Calculated properties

HSE predicts that rhombohedral ordered Sr0.8Ca0.2O [#166] has a calculated band-gap energy of 4.82 eV.